Relaxed structures from a DFT study of these cases:
- an O vacancy with added N near the interface of amorphous HfO2 on amorphous Al2O3
- an O vacancy near the interface of amorphous HfO2 on amorphous Al2O3

They can include metastable forms and reference structures, such as a clean host or a free molecule. Learned potentials proposed many of the starting structures, and made any amorphous part.

A periodic cell (Al52Hf40NO157, net moment 1 μB), relaxed in HSE06:
250
Lattice="11 0 0 0 11 0 0 0 23.3476" pbc="T T T"
Al 3.325 7.173 0.021
O 0.75 4.534 0.151
Hf 0.057 6.578 0.224
Hf 1.187 9.512 0.333
Hf 4.692 2.302 0.436
O 2.397 0.192 0.534
O 9.66 3.104 0.503
O 3.768 5.464 0.533
O 7.159 7.288 0.622
Hf 8.168 1.853 0.764
Hf 8.084 8.975 1.009
Hf 4.515 10.009 0.964
O 10.079 8.274 1.123
O 1.741 7.622 1.178
O 4.421 7.831 1.347
O 8.596 0.016 1.472
O 7.449 5.011 1.591
O 0.968 1.967 1.667
O 6.334 9.843 1.741
Hf 5.34 5.832 1.878
O 4.398 1.148 2
O 5.051 3.766 1.973
O 10.175 5.68 2.017
Hf 0.045 3.798 2.14
O 0.875 9.874 2.354
O 7.051 1.78 2.628
O 3.423 9.95 2.638
Hf 2.324 0.737 2.731
O 1.618 4.449 3.038
Hf 2.871 8.033 3.083
Hf 10.632 8.361 3.139
O 8.443 9.043 3.128
Hf 8.422 5.31 3.321
Hf 7.396 10.895 3.309
O 3.88 6.316 3.354
O 9.519 3.527 3.534
O 6.584 6.491 3.503
Hf 5.273 2.653 3.682
O 1.151 7.216 3.742
O 3.438 1.872 4.101
O 9.405 7.007 4.204
O 7.066 4.021 4.338
O 1.213 0.894 4.411
O 8.913 0.593 4.505
O 4.484 4.275 4.601
Hf 2.567 5.168 4.581
Hf 7.449 7.987 4.738
O 6.318 9.783 4.659
O 3.21 8.569 4.968
O 10.748 9.188 4.984
Hf 8.348 2.55 5.059
O 6.419 1.663 5.248
Hf 10.724 0.153 5.474
O 1.827 3.561 5.551
Hf 5.724 5.596 5.607
O 7.733 6.096 5.746
O 5.701 7.608 5.834
Hf 2.583 1.665 6.043
Hf 4.633 9.36 6.017
O 4.16 0.332 6.079
O 10.094 5.189 6.148
O 1.405 6.121 6.107
Hf 10.592 7.248 6.091
O 10.232 2.102 6.207
O 8.493 8.718 6.232
O 3.843 5.692 6.687
O 1.383 0.086 6.798
O 4.233 2.851 6.894
O 8.121 3.259 6.906
Hf 0.658 4.223 7.057
Hf 5.592 1.355 7.288
O 0.932 8.257 7.387
O 9.875 10.713 7.399
O 6.268 5.037 7.495
Hf 8.409 5.19 7.466
Hf 7.908 9.972 7.603
O 5.872 10.214 7.64
O 7.679 0.973 7.744
O 1.605 2.512 7.828
Hf 2.595 7.008 7.762
O 9.564 7.019 7.837
O 3.724 8.754 7.878
Hf 9.435 1.907 8.123
Hf 4.593 4.239 8.339
O 10.062 3.899 8.405
Hf 0.647 10.036 8.361
O 1.466 5.415 8.501
O 3.896 0.887 8.611
O 5.802 2.714 8.989
O 10.973 0.905 9.342
O 4.05 6.024 9.293
O 8.393 9.363 9.369
O 8.351 5.567 9.543
Hf 4.326 10.072 9.452
Hf 2.266 1.739 9.6
O 2.132 10.443 9.697
O 3.09 3.653 9.763
Hf 9.437 7.487 9.819
O 5.763 8.567 10.022
O 10.968 8.855 9.952
O 2.223 7.381 10.051
O 8.981 2.352 10.181
O 5.954 0.103 10.344
Hf 2.013 5.315 10.442
Hf 9.55 4.284 10.494
O 0.588 3.798 10.693
Hf 4.445 7.295 10.834
O 10.604 6.189 10.871
Hf 5.596 2.13 10.982
Hf 7.242 9.722 11.072
O 3.762 1.437 11.204
O 3.614 9.103 11.214
Hf 10.268 0.937 11.293
O 8.222 7.848 11.35
Hf 1.496 9.015 11.399
O 1.363 1.52 11.488
O 5.293 3.982 11.511
O 8.431 0.232 11.896
O 3.305 5.947 12.063
O 5.927 6.666 12.167
O 10.953 10.265 12.167
Al 0.889 3.171 12.34
N 9.206 4.67 12.575
Al 2.766 1.181 12.693
Al 10.496 6.182 12.744
O 0.955 7.47 12.689
O 6.516 1.789 12.779
O 10.422 2.283 12.808
Al 5.323 5.13 12.782
Al 7.418 7.428 12.917
O 0.924 4.945 13.021
O 6.841 9.176 12.975
O 2.153 10.399 13.1
O 2.293 2.882 13.385
Al 8.083 0.972 13.549
Al 2.336 6.621 13.497
O 4.181 0.608 13.679
O 8.98 6.917 13.697
O 6.596 4.439 13.919
O 3.416 8.037 13.926
Al 0.344 10.519 13.958
Al 8.316 4.184 14.13
Al 3.507 9.933 14.248
Al 5.608 1.39 14.254
O 9.578 0.17 14.387
O 8.529 2.486 14.449
O 4.541 5.568 14.377
O 6.883 0.255 14.719
Al 1.607 4.081 14.696
O 6.637 7.401 14.725
Al 6.76 9.461 14.748
O 0.887 1.078 14.827
Al 10.268 2.019 14.865
Al 4.774 7.386 14.914
O 0.415 9.169 14.982
O 2.077 5.806 15.087
O 10.862 3.808 15.208
O 5.023 9.367 15.231
Al 5.494 4.391 15.302
O 5.282 2.616 15.544
Al 8.381 7.232 15.597
O 8.271 9.1 15.641
O 8.475 5.089 15.723
O 3.077 10.781 15.783
Al 2.172 1.288 16.03
O 2.398 3.134 15.997
O 10.065 6.965 16.214
Al 9.234 10.583 16.199
Al 10.317 5.125 16.403
Al 0.125 8.379 16.448
O 9.895 1.395 16.512
O 4.263 7.109 16.584
Al 2.384 6.219 16.833
O 5.873 4.872 16.948
Al 4.322 10.209 16.976
O 1.652 7.821 17.225
Al 5.61 2.253 17.319
O 0.819 5.375 17.318
Al 7.683 4.853 17.382
O 7.446 6.938 17.36
O 10.401 9.784 17.384
O 8.039 0.11 17.531
O 7.291 2.9 17.476
O 5.39 0.552 17.561
Al 8.643 1.78 17.601
Al 5.671 7.447 17.637
O 2.534 1.504 17.737
Al 2.533 3.338 17.789
O 5.573 9.172 17.788
O 9.59 4.453 17.949
O 3.223 5.079 17.955
O 2.99 10.018 18.211
O 4.464 3.082 18.468
Al 4.927 4.91 18.507
Al 6.751 10.353 18.489
Al 2.103 8.633 18.698
O 1.157 3.482 18.958
Al 0.195 5.004 19.005
O 5.333 6.57 19.111
Al 10.656 10.388 19.065
Al 2.694 0.476 19.241
O 9.214 2.106 19.207
O 7.623 5.163 19.161
Al 7.999 7.036 19.223
O 7.574 8.93 19.344
O 0.859 0.593 19.51
O 9.694 6.977 19.512
Al 8.809 3.879 19.623
O 0.616 8.998 19.575
O 1.102 6.255 19.949
O 3.017 7.932 19.995
O 6.7 0.429 20.064
Al 0.976 2.244 20.189
O 2.735 1.963 20.297
O 5.315 4.462 20.299
O 9.45 10.774 20.302
Al 3.945 3.201 20.408
Al 10.998 7.583 20.425
Al 8.256 1.286 20.497
O 3.785 10.641 20.532
O 10.265 4.28 20.558
Al 2.676 6.31 20.784
O 7.805 3.039 20.852
Al 5.757 6.144 20.941
O 7.247 7.099 20.944
O 2.955 4.533 21.134
Al 7.252 8.84 21.074
Al 3.99 8.894 21.15
Al 5.288 0.318 21.239
O 5.057 2.267 21.438
O 5.666 9.415 21.536
Al 6.371 3.528 21.632
O 4.338 6.982 21.709
O 0.472 2.423 21.903
Al 9.581 10.64 22.04
O 0.106 8.109 22.145
O 8.516 1.025 22.276
Al 10.384 3.896 22.339
O 6.449 5.149 22.361
O 1.95 6.365 22.439
O 8.396 9.351 22.363
O 9.451 5.569 22.735
O 3.134 8.986 22.798
Al 2.508 4.583 22.906
O 0.084 10.957 22.857
O 5.159 0.419 23.025
O 2.822 2.823 23.245
Al 1.342 1.582 23.277
O 6.615 2.763 23.3
Al 7.786 5.758 23.336

A periodic cell (Al52Hf40NO157, net moment 1 μB), relaxed in HSE06:
250
Lattice="11 0 0 0 11 0 0 0 23.3476" pbc="T T T"
Al 3.334 7.162 0.025
O 0.767 4.518 0.159
Hf 0.067 6.555 0.264
Hf 1.203 9.499 0.328
Hf 4.71 2.291 0.446
O 2.419 0.174 0.528
O 9.679 3.082 0.507
O 3.784 5.454 0.535
O 7.141 7.256 0.632
Hf 8.175 1.847 0.79
Hf 8.069 8.944 1.049
Hf 4.517 9.998 0.976
O 1.758 7.617 1.172
O 10.055 8.231 1.155
O 4.429 7.827 1.347
O 8.594 10.993 1.466
O 7.469 4.99 1.599
O 0.991 1.95 1.673
O 6.326 9.825 1.776
Hf 5.358 5.82 1.876
O 4.405 1.133 2.005
O 5.066 3.751 1.973
O 10.18 5.636 2.018
Hf 0.059 3.772 2.152
O 0.876 9.883 2.336
O 7.053 1.767 2.625
Hf 2.339 0.726 2.743
O 3.427 9.935 2.657
O 1.63 4.437 3.044
Hf 2.885 8.011 3.09
Hf 10.641 8.396 3.156
O 8.441 9.046 3.151
Hf 8.442 5.293 3.334
O 3.892 6.294 3.343
Hf 7.392 10.891 3.337
O 9.532 3.503 3.541
O 6.6 6.479 3.51
Hf 5.283 2.637 3.69
O 1.149 7.234 3.706
O 3.451 1.857 4.112
O 9.421 7 4.191
O 7.083 4.007 4.349
O 1.231 0.875 4.421
O 8.926 0.582 4.503
O 4.512 4.264 4.598
Hf 2.594 5.14 4.589
O 6.344 9.772 4.7
Hf 7.47 7.968 4.751
O 3.227 8.509 4.991
O 10.755 9.196 4.995
Hf 8.364 2.536 5.072
O 6.432 1.632 5.228
Hf 10.737 0.158 5.491
O 1.847 3.539 5.558
Hf 5.765 5.583 5.598
O 7.767 6.078 5.75
O 5.73 7.595 5.853
Hf 4.643 9.339 6.029
O 4.162 0.305 6.083
Hf 2.592 1.644 6.067
O 1.405 6.119 6.062
Hf 10.559 7.236 6.1
O 10.244 2.103 6.193
O 10.097 5.169 6.16
O 8.543 8.684 6.236
O 3.858 5.682 6.657
O 1.379 0.07 6.816
O 4.253 2.83 6.858
O 8.129 3.237 6.919
Hf 0.657 4.202 7.05
Hf 5.593 1.329 7.289
O 0.918 8.251 7.363
O 9.87 10.715 7.418
O 6.294 5.039 7.496
Hf 8.432 5.156 7.517
Hf 7.904 9.943 7.588
O 7.669 0.941 7.697
Hf 2.588 7.021 7.685
O 5.863 10.198 7.656
O 1.601 2.492 7.836
O 9.556 6.988 7.851
O 3.704 8.758 7.866
Hf 9.42 1.888 8.13
Hf 4.603 4.23 8.289
O 10.099 3.872 8.421
O 1.5 5.427 8.446
Hf 0.618 10.021 8.379
O 3.852 0.906 8.623
O 5.812 2.702 8.963
O 4.048 6.004 9.293
O 8.369 9.317 9.346
O 10.966 0.898 9.396
Hf 4.272 10.092 9.453
Hf 2.183 1.756 9.647
O 8.413 5.495 9.588
O 3.182 3.615 9.698
O 2.102 10.45 9.72
Hf 9.429 7.399 9.842
O 10.972 8.785 9.913
O 2.256 7.397 10.042
O 5.723 8.57 9.981
O 8.902 2.322 10.079
Hf 2.132 5.314 10.349
O 5.862 0.102 10.372
O 0.799 3.786 10.572
Hf 9.651 4.17 10.581
Hf 4.432 7.324 10.822
Hf 5.503 2.162 10.936
O 10.675 6.163 10.879
Hf 7.199 9.705 11.025
O 3.668 1.463 11.23
Hf 10.182 0.944 11.345
O 8.201 7.834 11.344
O 3.598 9.124 11.252
Hf 1.468 8.987 11.376
O 5.227 3.997 11.524
O 1.269 1.498 11.629
O 8.299 0.264 11.761
O 3.299 5.967 12.076
O 10.956 10.183 12.091
O 10.209 2.783 12.247
O 5.891 6.693 12.172
Al 0.916 3.246 12.278
N 9.102 4.854 12.554
Al 2.72 1.202 12.742
O 6.475 1.878 12.734
Al 10.488 6.223 12.742
Al 5.264 5.162 12.778
O 0.932 7.515 12.786
Al 7.399 7.442 12.91
O 6.82 9.184 12.952
O 0.891 4.967 13.052
O 2.091 10.401 13.207
Al 8.058 1.136 13.399
O 2.281 2.932 13.384
Al 2.332 6.618 13.508
O 4.172 0.62 13.683
O 9.812 0.677 13.706
O 8.97 7.019 13.729
O 6.545 4.478 13.921
Al 0.318 10.632 13.881
O 3.394 8.062 13.982
Al 8.271 4.287 14.091
Al 5.616 1.414 14.22
Al 3.519 9.953 14.263
O 8.539 2.603 14.402
O 4.495 5.589 14.392
O 6.964 0.317 14.62
Al 1.599 4.09 14.7
O 6.617 7.412 14.725
Al 6.768 9.526 14.708
O 0.899 1.178 14.842
Al 10.234 2.059 14.89
Al 4.777 7.399 14.927
O 2.05 5.822 15.105
O 10.865 3.789 15.248
O 5.046 9.427 15.243
O 10.849 9.605 15.236
Al 5.454 4.399 15.299
O 5.267 2.616 15.525
Al 8.37 7.241 15.565
O 8.234 9.124 15.639
O 8.48 5.143 15.709
O 3.053 10.777 15.798
Al 2.196 1.319 16.034
O 2.429 3.167 16.007
O 10.08 7 16.186
O 9.746 1.175 16.355
Al 10.322 5.154 16.403
Al 9.32 10.371 16.368
Al 0.084 8.411 16.519
O 4.268 7.13 16.601
Al 2.386 6.238 16.84
O 5.879 4.861 16.942
Al 4.326 10.216 16.983
O 1.653 7.88 17.186
Al 5.605 2.254 17.297
O 0.812 5.425 17.337
O 7.301 2.862 17.424
Al 7.691 4.853 17.36
O 7.459 6.945 17.363
O 5.39 0.557 17.549
O 8.037 0.001 17.592
Al 8.586 1.668 17.556
O 10.357 9.643 17.644
O 2.532 1.513 17.743
Al 5.687 7.451 17.653
Al 2.562 3.348 17.8
O 5.55 9.169 17.83
O 9.601 4.44 17.922
O 3.232 5.101 17.964
O 2.986 10.027 18.218
O 4.467 3.088 18.454
Al 4.941 4.911 18.509
Al 6.741 10.305 18.546
Al 2.124 8.63 18.712
O 1.17 3.49 18.949
Al 0.197 5.01 19.014
O 9.202 2.048 19.14
O 7.645 5.135 19.142
O 5.375 6.555 19.12
Al 8.018 7.009 19.239
Al 10.7 10.345 19.231
Al 2.707 0.478 19.251
O 7.571 8.886 19.383
O 0.874 0.6 19.543
O 9.724 6.958 19.52
Al 8.823 3.829 19.579
O 0.706 8.982 19.705
O 1.121 6.237 19.968
O 3.077 7.892 19.959
O 6.706 0.402 20.078
Al 1.001 2.263 20.2
O 2.756 1.967 20.292
O 5.337 4.443 20.295
Al 3.972 3.194 20.418
O 9.457 10.759 20.384
Al 8.269 1.255 20.495
O 10.27 4.232 20.541
Al 0.018 7.549 20.473
O 3.798 10.629 20.535
O 7.818 3.005 20.816
Al 2.703 6.292 20.788
Al 5.776 6.118 20.955
O 7.28 7.055 20.973
O 2.977 4.518 21.139
Al 7.261 8.796 21.115
Al 4.006 8.872 21.145
Al 5.3 0.298 21.256
O 5.078 2.247 21.438
O 5.675 9.39 21.545
Al 6.401 3.497 21.631
O 4.356 6.961 21.713
O 0.495 2.417 21.911
Al 9.551 10.642 22.129
O 0.098 8.083 22.187
O 8.493 1.03 22.293
Al 10.396 3.883 22.345
O 6.466 5.115 22.364
O 1.965 6.351 22.44
O 8.384 9.33 22.406
O 9.467 5.547 22.734
O 3.143 8.969 22.786
Al 2.523 4.572 22.913
O 0.084 10.953 22.886
O 5.179 0.402 23.037
O 2.843 2.81 23.247
Al 1.361 1.569 23.286
O 6.632 2.749 23.3
Al 7.8 5.735 23.341

A periodic cell (Al52Hf40NO157, charge -1), relaxed in HSE06:
250
Lattice="11 0 0 0 11 0 0 0 23.3476" pbc="T T T"
Al 7.771 5.74 0.007
Al 3.314 7.171 0.041
O 0.74 4.532 0.155
Hf 0.037 6.58 0.227
Hf 4.68 2.277 0.434
Hf 1.164 9.53 0.364
O 2.371 0.202 0.523
O 9.647 3.103 0.516
O 3.747 5.459 0.539
O 7.171 7.292 0.593
Hf 8.152 1.85 0.744
Hf 8.077 8.983 0.998
Hf 4.51 9.998 0.985
O 10.074 8.289 1.109
O 1.697 7.624 1.223
O 8.588 0.016 1.43
O 4.412 7.813 1.365
O 7.431 5.01 1.608
O 0.973 1.985 1.673
O 6.329 9.833 1.741
Hf 5.319 5.801 1.901
O 4.383 1.112 1.991
O 5.03 3.737 1.96
O 10.184 5.684 2.015
Hf 0.054 3.813 2.169
O 0.829 9.922 2.353
O 7.028 1.766 2.562
O 3.369 9.928 2.618
Hf 2.318 0.741 2.745
O 1.609 4.44 3.109
Hf 2.868 8.01 3.128
Hf 10.618 8.367 3.134
O 8.454 9.064 3.11
Hf 7.403 10.91 3.318
Hf 8.42 5.312 3.365
O 3.863 6.291 3.369
O 6.559 6.48 3.492
O 9.535 3.539 3.561
Hf 5.313 2.63 3.679
O 1.138 7.248 3.858
O 3.485 1.839 4.129
O 9.413 7.027 4.153
O 7.057 3.97 4.311
O 8.97 0.58 4.436
O 1.247 0.909 4.423
O 4.514 4.252 4.585
O 6.314 9.768 4.616
Hf 2.617 5.113 4.658
Hf 7.484 7.984 4.713
O 3.28 8.606 4.96
O 10.749 9.182 4.983
Hf 8.397 2.515 5.067
O 6.486 1.58 5.17
Hf 10.753 0.154 5.489
O 1.846 3.559 5.649
Hf 5.801 5.569 5.562
O 7.834 6.016 5.601
O 5.754 7.577 5.83
Hf 4.713 9.36 6.027
Hf 2.639 1.68 6.08
Hf 10.812 7.284 6.085
O 4.191 0.326 6.195
O 10.209 2.018 6.224
O 10.279 5.264 6.155
O 1.573 6.133 6.217
O 8.415 8.706 6.242
O 3.934 5.618 6.686
O 1.426 0.143 6.806
O 4.355 2.838 6.889
O 8.17 3.316 6.851
Hf 5.701 1.363 7.307
Hf 0.787 4.298 7.256
O 9.962 10.551 7.347
O 6.417 5.083 7.425
Hf 8.563 5.237 7.407
O 1.079 8.286 7.398
O 7.787 0.972 7.633
Hf 7.998 9.971 7.635
O 5.958 10.223 7.654
O 9.672 7.078 7.826
O 1.745 2.553 7.939
Hf 2.749 6.981 7.855
O 3.81 8.778 7.872
Hf 9.453 2.031 8.177
O 10.113 3.932 8.337
Hf 4.759 4.295 8.292
Hf 0.702 10.066 8.364
O 1.586 5.469 8.713
O 4.181 1.017 8.834
O 6.159 2.794 8.903
O 4.357 6.138 9.168
O 10.808 0.888 9.344
O 8.46 9.392 9.434
Hf 4.375 10.093 9.426
O 8.262 5.666 9.47
O 2.199 10.541 9.666
Hf 2.349 1.985 9.8
O 3.817 3.377 9.844
Hf 9.453 7.505 9.818
O 0.066 8.82 9.927
O 2.411 7.45 9.996
O 5.819 8.595 10.019
O 8.824 2.422 10.203
O 5.991 0.131 10.385
O 1.302 3.72 10.646
Hf 5.374 2.088 10.732
Hf 7.925 4.164 10.735
Hf 1.537 5.739 10.837
Hf 4.488 7.307 10.773
O 10.575 6.308 10.995
Hf 7.25 9.712 11.092
O 3.708 9.171 11.205
Hf 10.194 0.945 11.292
O 5.953 4.102 11.31
O 3.662 1.392 11.404
O 8.235 7.843 11.379
Hf 1.602 9.129 11.371
O 1.26 1.445 11.541
O 8.373 0.256 11.914
O 3.467 5.755 12.038
O 10.907 10.242 12.145
O 5.929 6.686 12.171
Al 0.817 3.185 12.259
N 8.689 4.674 12.449
O 1.502 7.389 12.4
O 6.323 1.812 12.678
Al 5.271 5.138 12.684
Al 10.022 5.879 12.685
Al 2.607 1.183 12.823
O 10.376 2.276 12.819
O 0.613 4.93 12.872
Al 7.413 7.424 12.933
O 6.838 9.178 13.002
O 2.115 10.357 13.129
O 2.172 2.948 13.4
Al 7.959 1.012 13.495
Al 2.654 6.605 13.541
O 8.959 6.951 13.768
O 4.014 0.68 13.86
O 6.332 4.347 13.95
Al 0.253 10.479 13.926
O 3.51 8.106 13.978
Al 8.077 4.159 14.088
Al 5.502 1.47 14.209
O 4.427 5.686 14.348
Al 3.468 9.951 14.307
O 9.504 0.178 14.368
O 8.414 2.487 14.414
O 6.785 0.325 14.678
Al 1.485 4.05 14.699
O 6.621 7.397 14.741
Al 6.74 9.54 14.749
O 0.853 1.042 14.781
Al 10.187 2.022 14.773
O 0.322 9.1 14.917
O 1.996 5.774 15.018
Al 4.826 7.471 14.984
O 10.76 3.82 15.175
Al 5.263 4.424 15.326
O 5.036 9.426 15.313
O 5.138 2.637 15.573
Al 8.323 7.259 15.598
O 8.359 5.071 15.685
O 8.215 9.138 15.661
O 2.954 10.673 15.862
Al 2.107 1.237 16.033
O 2.285 3.103 15.999
Al 9.195 10.62 16.179
O 9.971 6.965 16.267
Al 10.208 5.115 16.377
Al 0.058 8.372 16.422
O 9.84 1.432 16.458
O 4.237 7.145 16.608
Al 2.271 6.193 16.796
O 5.774 4.883 16.944
Al 4.277 10.196 17.021
O 1.595 7.812 17.202
Al 5.533 2.25 17.314
O 0.726 5.367 17.285
O 10.38 9.816 17.346
Al 7.587 4.832 17.353
O 7.376 6.945 17.372
O 8.001 0.134 17.516
O 7.214 2.901 17.456
O 5.339 0.551 17.573
Al 8.597 1.812 17.566
O 2.487 1.481 17.738
Al 5.618 7.458 17.69
Al 2.463 3.313 17.782
O 9.507 4.423 17.915
O 3.153 5.062 17.883
O 5.52 9.176 17.881
O 2.947 10.001 18.263
O 4.39 3.083 18.477
Al 4.841 4.908 18.506
Al 6.737 10.354 18.493
Al 2.046 8.609 18.694
O 1.091 3.489 18.944
Al 0.117 5.024 18.994
Al 10.613 10.389 19.044
O 7.561 5.154 19.137
O 5.234 6.554 19.131
O 9.172 2.103 19.177
Al 7.989 7.015 19.198
Al 2.644 0.469 19.264
O 7.61 8.929 19.323
O 0.811 0.59 19.515
O 9.692 6.871 19.475
O 0.537 8.97 19.54
Al 8.752 3.873 19.602
O 1.084 6.238 19.939
O 2.95 7.943 20.021
O 6.672 0.416 20.058
Al 0.917 2.254 20.185
O 2.676 1.971 20.294
O 5.268 4.451 20.303
O 9.415 10.778 20.283
Al 3.898 3.193 20.418
Al 10.96 7.552 20.413
Al 8.225 1.282 20.474
O 10.212 4.256 20.55
O 3.733 10.653 20.566
O 7.743 3.024 20.812
Al 2.644 6.317 20.803
Al 5.726 6.136 20.937
O 7.215 7.096 20.895
Al 7.235 8.835 21.048
O 2.916 4.536 21.137
Al 5.261 0.305 21.236
Al 3.95 8.897 21.159
O 5.017 2.25 21.432
O 5.64 9.402 21.487
Al 6.332 3.523 21.621
O 4.31 6.978 21.713
O 0.446 2.426 21.909
Al 9.555 10.642 22.024
O 0.057 8.073 22.12
O 8.505 1.039 22.247
O 6.444 5.147 22.345
O 8.366 9.355 22.339
Al 10.359 3.896 22.35
O 1.932 6.375 22.459
O 9.432 5.554 22.737
O 3.119 8.977 22.823
O 0.061 10.938 22.837
Al 2.49 4.583 22.915
O 5.158 0.393 23.021
O 2.816 2.823 23.239
Al 1.334 1.599 23.282
O 6.59 2.76 23.276
